First-principles data

Ta4TiB6 [Cmmm, #65] by r2SCAN → single-crystal elastic constant C11 608 GPa, single-crystal elastic constant C12 122 GPa, single-crystal elastic constant C13 166 GPa, single-crystal elastic constant C22 607 GPa, single-crystal elastic constant C23 159 GPa, single-crystal elastic constant C33 520 GPa
RuMg5 [C2/m, #12] by r2SCAN → single-crystal elastic constant C46 -2.7 GPa